Computed values

formula & symmetry & theory & energy of formation [eV per atom] \\
\hline
TaWNiCu & Pmmm & PET-OMat-S (machine-learned potential) & 0.10 \\
Ba$_2$ScO$_3$Cl & P4/nmm & r2SCAN & -3.32 \\
CrRh$_4$ & I4/mmm & MS-B86bl & -0.01 \\
Ac4N2SeO2 & C2/m & PBEsol & -2.04 \\
In$_6$N$_5$As & P31m & PET-OMat-S (machine-learned potential) & 0.06 \\
Mg$_2$Al$_2$S$_2$Se$_3$ & P-3m1 & r2SCAN+D3(BJ)-ATM & -1.35 \\
Cu2In2STeSe2 & C2 & PBEsol & -0.38 \\
KSrHgSb & F-43m & PBEsol & -0.63 \\
Ga$_2$S$_2$Se & Imm2 & PET-OMAD-S+D3(BJ) (machine-learned potential) & -0.69 \\
Ba$_4$SeTe$_3$ & Cmmm & SevenNet-l3i5 (machine-learned potential) & -1.87 \\
ZnCdSSe & Cm & vdW-DF2 & -0.75 \\
SnPbBe2SeTe3 & Pm & PBEsol & -0.26 \\